Calculated properties

crystal  symmetry  system  theory  remark  ³³S NQCC [MHz]
alpha-quartz silicon dioxide  P3₂21  V_Si–S_O complex, charge +1, spin 1/2, about C1 symmetry, nucleus: S with 2 O at 1.57 to 1.59 Å, part of the defect and with the most spin  PBEsol on HSE06 geometries  this charge is never the stable one; the sign means little, as η is near 1  36.6